When the Zn_Si defect in zinc blende SiGe (ordered alloy, ground-state structure in each charge state) is calculated with DD-r²SCAN (remark: not checked against measurements), the (2-/-) thermodynamic transition level above the valence band edge is 0.39 eV, the pressure derivative of the (-1/-2) level position above the valence-band maximum is 1 meV/GPa and the rate of change with pressure of E_C − E_T for the (-1/-2) level is -18 meV/GPa. We ran rev-vdW-DF2//r²SCAN+rVV10 on the removal of one surface atom as AlO(g) on initially clean RuAl(110) after adsorption of 1.0 O atoms per nm² (surface unit cell of 1.00 nm²) (remark: not checked against measurements; an upper bound; r2SCAN+rVV10's magnetism here may be an artefact) and found that its ΔE_rem (minimum over sites found, any ligands supplied by the surface) is 7.09 eV. We ran r²SCAN+rVV10 on Hf_Mo–V_Te complex in free-standing monolayer 2H-MoTe2 (remark: a lower bound, as the guest's own compounds aren't counted; not checked against measurements) and found that its formation energy E_f of the neutral defect in the Mo-rich limit, relative to hcp Hf is 1.21 eV and its formation energy E_f of the neutral defect in the Te-rich limit, relative to hcp Hf is 0.88 eV. We ran LAK on r²SCAN geometries on an H atom (of a hydroxyl; nearest O at 0.986 and 1.73 Å; its O has Ga at 2.01 Å (which has 5 O), In at 2.18 Å (4 O)) at interstitial H (charge -1; as a hydroxyl; nearest metals Zn at 2.3 Å, Ga at 2.3 Å, In at 2.6 Å, Ga at 2.7 Å and Ga at 3.2 Å) in InGaZnO4 in the amorphous state (remark: such values missed their lab check, which had only other elements; a learned potential made the glass; it may ionize in a larger cell; metals trap two of the electrons, and in HSE06 such forms are almost never as stable as charge +1; includes a lasting rearrangement of the glass) and found that its ²H NMR quadrupolar coupling parameter C_Q is 0.224 MHz and its asymmetry parameter of the nuclear quadrupole interaction is 0.08. When a surface N atom (bonded to H and 2 Si; 0.3 Å below the adsorbate-free surface's top heavy atom) beside reacted SiMe3Cl (split into C3H8Si (on N and Si), H (on N) and Cl (on Si)) on bare β-Si3N4 (0001) surface (θ = 0.67 nm⁻²) is calculated with PBEsol ΔSCF on r²SCAN+rVV10 geometries (remark: its lab check passed, but had no case like this; the surface is metastable, as it has a lower form; other products may be lower), the binding energy E_b of the nitrogen 1s level with respect to the vacuum level of the surface without adsorbates (calibrated to one measured line) is 404.24 eV and the nitrogen 1s core-electron binding energy shift (ΔCEBE) from the same level in the substrate is 1.43 eV. When the gas-phase dissociation RhCp(CO)(py) → Rh(CO)(py) + Cp (py: pyridine) is calculated with B2GP-PLYP-D3(BJ)//ωB97X-D3(BJ) (remark: not checked against measurements), the BDE at 0 K is 3.23 eV. We ran PW6B95-D3(BJ)//ωB97X-D3(BJ) on the gas-phase oxidative addition of SiH2Cl2 to Co(CH2CHCH2)(CO)2 to form Co(CH2CHCH2)(SiH2Cl)Cl(CO)2 (remark: the same calculation in ωB97M-V missed its lab check on transition metals' reaction enthalpies; a species has a lower, rearranged form) and found that its Δ_rH(298 K) is 18.2 kJ/mol. We ran DFT-PBEsol on the (F_N + v_N) complex in delta-titanium mononitride (in the lowest-energy configuration along its migration path) (remark: a rival form or path lies close; not checked against measurements) and found that its defect relaxation volume is 3.7 Å³. We ran r²SCAN ΔSCF on HSE06 geometries on an O atom (bonded to 2 Si at 1.63 to 1.67 Å with an angle of 138°; 3.7 Å from the defect's centre; 0.8 Å into the amorphous SiO2 from the interface) at a Si dangling bond (backed by three Si, a centre of the Pb family) (charge -1; 0.4 Å into the Si from the interface) in a stack of SiO2 on Si(111) (remark: atoms' shifts narrowly missed their lab check; one small model of the interface) and found that its O 1s binding energy shift relative to the average inside the defect-free amorphous SiO2 is -1.50 eV. When a free-standing 1.95 nm thick (001) film of WSi2 (I4/mmm) (15 atomic layers, both faces Si-terminated and cut 1.29 Å above the next W layer, 300 K, current along [110]) is calculated with PBEsol + non-self-consistent spin-orbit coupling on rescaled r²SCAN geometries (remark: not checked against measurements), the ballistic conductance per unit width at E − E_F = -0.2 eV is 8.30 G₀/nm, the ballistic conductance per unit width at E − E_F = -0.1 eV is 6.17 G₀/nm, the ballistic conductance per unit width at E − E_F = +0.1 eV is 7.23 G₀/nm and the ballistic conductance per unit width at E − E_F = +0.2 eV is 9.05 G₀/nm. When the reaction O-H* + AlMe3 → O-AlMe2* + CH4 (AlMe3 = trimethylaluminium) at a full inhibitor layer of aniline (bound by aniline + OH* → C6H6N* + H2O; 4.5 per nm²), less one molecule per cell, on amorphous Al2O3 film surface with an areal OH density of 7.2/nm² (1.11 nm² surface unit cell) is calculated with r²SCAN+rVV10 (remark: one patch of a glass that a learned potential made; the slab has a lower form), the reacting H-C distance at the transition state is 1.26 Å, the reacting Al-O distance at the transition state is 3.06 Å, the reacting O-H distance at the transition state is 1.41 Å and the reacting Al-C distance at the transition state is 2.12 Å. When the peroxide state of self-trapped holes (charge +2) in amorphous Ga-Zn oxide with cation ratio Ga:Zn = 2:1 (on atoms up to a few Å from a valence-band-edge O atom initially bound to Zn (1.81 Å), Zn (1.84 Å) and Zn (1.91 Å)) is calculated with HSE06 (relaxed in HSE06) (remark: a learned potential made the glass; not checked against measurements, and a related check on crystals missed; one site in one model), the effective correlation energy U is -0.46 eV. When an O atom (bonded to 2 In and 1 Ga; to 2 In, 1 Ga and 1 Zn without the defect; 3.49 Å from the defect) at interstitial H (charge -1; as a hydroxyl; nearest metals Ga at 2.3 Å, In at 2.4 Å, In at 2.6 Å, Zn at 2.7 Å and In at 2.7 Å) in a-InGaZnO (In:Ga:Zn = 4:1:1) is calculated with HSE06 on r²SCAN geometries (remark: such values missed their lab check; a learned potential made the glass; metals trap two of the electrons, and in HSE06 such forms are almost never as stable as charge +1), the oxygen-17 quadrupolar coupling C_Q is 4.53 MHz. When an isolated 0.76 nm thick (111) slab of RuSi (ruthenium monosilicide) (Pm-3m, no. 221) (9 atomic planes thick, silicon outermost on each side) is calculated with DFT-r2SCAN (remark: this method missed its lab check on elements' work functions), the WF is 5.18 eV. When an extra Sn atom in amorphous WN (relaxed from the largest voids, mean over sites) is calculated with RPBE on r²SCAN geometries (remark: not checked against measurements; a learned potential made the glass; the glass settled further at some sites), the E_sol vs. bulk Sn is 2.12 eV. We ran vdW-DF2 on Hf(OEt)4 adsorbed on bare Mo(110) (coverage 0.65 per nm², intact) and found that its shortest Hf-Mo bond length between adsorbate and surface is 2.88 Å. When the solute element Ru at the (100)-oriented free surface of Cu (copper) (Fm-3m, no. 225) (substitutional Ru on a top-layer Cu site at the step foot of unreconstructed vicinal (9 -1 1), 11.4 Å wide terraces, one Ru every 7.6 Å along the [011] step direction) is calculated with DFT-PBEsol, the vertical position with respect to the bulk-terminated step edge (positive upward) is -1.71 Å, the lateral position relative to the bulk-terminated step edge (lower-terrace side positive) is 1.30 Å and the nearest Ru–Cu separation is 2.50 Å. When an N atom (in C6H20GeHfN3O3; bonded to 2 C and Hf; one of 3 alike) of the adsorbed product of the step Ge-O-H* + Hf(NMe2)4 → Ge-O-Hf(NMe2)3* + HNMe2 (earlier: GeCl4 binds at O-H and loses Cl as HCl, then H2O replaces the grafted group's Cl with OH, releasing HCl (three times)) on α-cristobalite SiO2(101) surface with 4.9 single silanol groups per nm² (θ = 0.61 nm⁻²) is calculated with r²SCAN ΔSCF on r²SCAN+rVV10 geometries (remark: its lab check passed, but had no case like this; the product may have lower forms), the binding energy E_b of the nitrogen 1s level with respect to the vacuum level of the surface without adsorbates (calibrated to one measured line) is 402.90 eV. When the reaction SiH3N(CH3)2* → SiH2N(CH3)2* + H* on Si-terminated hexagonal MoSi2(10-11) is calculated with harmonic transition-state theory on RPBE//rev-vdW-DF2, the log10 of the reactive sticking coefficient at 300 °C is -15.0. We ran HSE06 on r²SCAN+rVV10 geometries on a free-standing (110) film of 6 cation layers cut from tetragonal (P42/nmc) ZrO2 (indexed on a 3.6 × 3.6 × 5.2 Å cell, with 1 × (O replaced by NH) on each face per 26 Å² cell) (remark: not checked against measurements; it may have no barrier to the lower form; sensitive to the arrangement of H; only metastable; the k-mesh can miss a band edge) and found that its mean ionization potential (IP) of the top and bottom surfaces is 6.30 eV, its electron affinity χ (two-surface average) is 2.54 eV and its calculated energy gap (counting any surface states) is 3.8 eV. When the gas-phase dissociative ionization e⁻ + YMe → Y + CH3⁺ + 2 e⁻ is calculated with r²SCAN-D4//ωB97X-D3(BJ) (remark: not checked against measurements; an atom's spin-orbit lowering may be too small), the thermodynamic threshold (T = 0 K) is 12.63 eV. When the initial uptake of BCl3 with no inhibitor on bare Ge(100), with buckled dimers (p(2×2)) versus amorphous SiO2 with 4.1 OH per nm² (precursor at 10 Pa) is calculated with transition-state theory on rev-vdW-DF2//r²SCAN+rVV10 (no better than guessing on published processes) (remark: this method missed its lab check on sticking probabilities; first steps on ideal surfaces, not a film's selectivity; one patch of a glass that a learned potential made; the limits are for a further step that takes 1 s or no time; the slab has a lower form; this approach missed its lab check on selectivity; uptake on bare Ge may be too low), the lower limit on log10 of the uptake rate on the bare Ge surface normalized to that on SiO2 at 400 °C is -6.4, the lower limit on log10 of the uptake rate on the bare Ge surface normalized to that on SiO2 at 500 °C is -7.1, the lower limit on log10 of the uptake rate on the bare Ge surface normalized to that on SiO2 at 600 °C is -7.6, the high end of the range of log10(rate of uptake on adsorbate-free Ge / rate on SiO2) at 400 °C is 1.3, the high end of the range of log10(rate of uptake on adsorbate-free Ge / rate on SiO2) at 500 °C is 1.7 and the high end of the range of log10(rate of uptake on adsorbate-free Ge / rate on SiO2) at 600 °C is 1.9. We ran r²SCAN+rVV10 on wurtzite Al0.75Sc0.25N:Hf with 6.25% cation-site substitution and 2.08% of cation sites vacant for charge compensation ((0001) film, equibiaxial strain -2%, one SQS realization, cell contents Al32Sc12Hf3N48) and found that its mean Z*_⊥(N), perpendicular to c is -2.74 e and its mean c-axis Born effective charge of N is -2.92 e. When the gas-phase reaction Rh(hfac)(CO)2 + NH3 → Rh(NH2)(CO)2 + Hhfac (hfac: hexafluoroacetylacetonato) is calculated with PBE0-D3(BJ) (remark: not checked against measurements), the ΔH_rxn at 298 K is 158.6 kJ/mol and the reaction entropy at a temperature of 298 K and a pressure of 1 bar is 56 J/(mol K). We ran DFT-PBEsol on a coherent rutile TiO2/SiO2 multilayer with periodic (001) stacking (1 and 3 cation planes in turn, stress-free, space group Cmmm, the ideal rutile cell's axes a ≤ b, single domain at 0 K and fixed strain) (remark: the same calculation in r2SCAN+rVV10 missed its lab check; undoped rutile TiO2 comes out much too soft) and found that its orientationally averaged static dielectric constant is 24.0, its out-of-plane ε_s is 16.6, its static dielectric constant along a is 27.7, its static dielectric tensor component ε_bb is 27.7 and its static dielectric tensor component ε_cc is 16.6. We ran PBE0-D3(BJ)/SMD//B3LYP-D4 on the aqueous cleavage of the Hf-O bond of Hf(OH)3-OHf(OH)3 (a cluster model of HfO2) by HF2⁻ (3 further explicit waters, etchant at 1 mol/L, an alternative to the lowest path found, a path on which the metal first binds the new group) (remark: this method missed its lab check; the metal has fewer neighbors than in many solids, so may react far more easily than its film; the metal may hold too few waters; ωB97M-V's barriers on metals are below measured ones; forms with a further bridge, which can be much lower, were left out) and found that its maximum Gibbs energy rise from the reactants or any minimum to a later transition state at 25 °C is 43.3 kJ/mol. We ran TASK on an O vacancy in the interfacial region of orthorhombic Hf0.5Zr0.5O2(100) on amorphous SiO2 (0.7 Å deep in the o-phase Hf0.5Zr0.5O2, relative to interface 1) (remark: one site in one model; shallow levels aren't counted) and found that its lowest-energy charge state with the Fermi level at the valence-band maximum of orthorhombic Hf0.5Zr0.5O2 is 2 e and its preferred charge state with E_F at the bottom of the conduction band of orthorhombic Hf0.5Zr0.5O2 is 0.00 e. We ran transition-state theory on optB88-vdW//r²SCAN+rVV10 on the reaction C4H12NOSi* + H2O → C4H13NOSi + OH* at a full inhibitor layer of bis(dimethylamino)dimethylsilane (bound by SiMe2(NMe2)2 + H* → SiC4H12N* + C2H7N; 1.7 per nm²) on amorphous HfO2 with 6.7 OH per nm² (1.19 nm² cell, gas at 10 Pa) (remark: r2SCAN+rVV10 missed its lab check on layers' densities and losses; one patch of a glass that a learned potential made) and found that its Arrhenius activation energy referenced to the adsorbed state at 250 °C is 0.47 eV, its log10 of the first-order rate constant for reaction of the adsorbed species, in s⁻¹, at 250 °C is 7.3, its log10 of the rate constant of the reverse reaction in s⁻¹ at 250 °C is 13.0, its Arrhenius desorption energy E_des of the gaseous product, T = 250 °C is 1.14 eV, its decadic logarithm of the rate constant for release of the gaseous product from the surface in s⁻¹ at 250 °C is 8.2 and its log10 γ (γ = reaction probability per collision) at 250 °C is -8.0. We ran ωB97X-D3(BJ) on the transition state of the gas-phase silylation WH2Cp2 + SiH2Cl2 → WH(SiHCl2)Cp2 + H2 (reaction path with 2S+1 = 1) and found that its magnitude of ν_imag is 1214 1/cm, its bond length d_H–Si of the additional bond between the two reacting species is 1.74 Å, its Mayer bond order of the additional H–Si bond between the two reactants is 0.26 and its q_Hirshfeld (first reactant fragment) is 0.49 e. We ran r²SCAN+rVV10 on the band of the antisymmetric C-H stretch of CH3 bonded to Si (18 modes per cell) on fully CH3-passivated Si(111) (one group on each first-layer atom) (1.2 nm² supercell) and found that its mean length of the bonds involved in the stretch is 1.093 Å and its k_∥ (Cartesian, interatomic, along the bond) is 30.3 eV/Å². When NiGe2 (nickel digermanide) (Cmce, no. 64) (DFT structure at the r2SCAN level, a axis longest and c shortest) is calculated with HSE06 + Boltzmann transport with a constant relaxation time (remark: the same calculation in r2SCAN missed its lab check on Hall coefficients for a constant mean free path), the ordinary Hall coefficient for B ∥ a and ω_cτ ≪ 1 at 295 K (R_H < 0 for electrons) is 3.42 ×10⁻¹⁰ m³/C, the ordinary R_H at 295 K (H ∥ b, low-field limit, negative if electron-like) is -0.741 ×10⁻¹⁰ m³/C, the 295 K low-field ordinary Hall coefficient (B along c, electrons negative, holes positive) is -1.29 ×10⁻¹⁰ m³/C and the direction-averaged ordinary low-field Hall coefficient R_H at 295 K (negative for electrons) is 0.463 ×10⁻¹⁰ m³/C. When the gas-phase dissociative ionization e⁻ + ZnMeCl → ZnCl + CH3⁺ + 2 e⁻ is calculated with CCSD(T)//ωB97X-D3(BJ) (remark: not checked against measurements), the thermodynamic threshold (T = 0 K) is 13.11 eV.